Calculated properties

Crystal	Case	Method	Remark	Gibbs free energy barrier at 25 °C (largest rise from the reactants or any preceding minimum) [kJ/mol]
the aqueous oxidation of the Si-Sb bond of Si(OH)3-SbH2 (a cluster model of antimony-doped silicon) by H2O2	3 further explicit waters, etchant at 1 mol/L, an alternative to the lowest path found, multistep oxidation	r2SCAN-D4/SMD//B3LYP-D4	this method missed its lab check; rough, as a constrained structure stands in for a saddle	59.3
H3PO4-mediated scission of the Si–O bond of Si(CH2OH)(OH)2-OSiH3, a cluster model of a low-κ film or a silane monolayer, in water	3 further explicit waters, etchant at 1 mol/L, an alternative to the lowest path found, associative path	ωB97M-V/C-PCM//B3LYP-D4	this method missed its lab check	82.5